Simulation summary

With SCAN, we obtain for neutral antisite Si on the C sublattice (next to 3 Si and 1 Sn) in SnSi₄C₃Ge₂ (P3m1, No. 156) (supercell of 30 atoms) a density of states within about 0.4 eV of the Fermi energy of 0.138 states/eV per atom.